Formula & System & Method & Remark & d(O–H) [Å] & d(O–Si) [Å] & r(O_surf–Hf_ads) [Å] \\
\hline
α-cristobalite SiO2(101) with 4.9 single silanols per nm² & surface O atom (bonded to H and Si, and to Hf of the adsorbate; level with the adsorbate-free surface's top heavy atom) beside the adsorbed product of the step O-H* + Hf(OiPr)4 → O-Hf(OiPr)3* + iPrOH, coverage 0.61 per nm² & r²SCAN+rVV10 & the product may have lower forms & 0.97 & 1.66 & 2.40 \\